Simulation summary

compound & symmetry & functional & remark & result \\
\hline
PdPt3S4 & Fmmm & TM & - & energy of mixing ΔE_mix (reference states: PtS and PdS, both in space group P42/mmc) -0.758 meV/atom \\
magnesium germanium nitride & R-3m & WC & doubtful: it includes the strain energy of another functional's geometry & E_f -0.5 eV/atom \\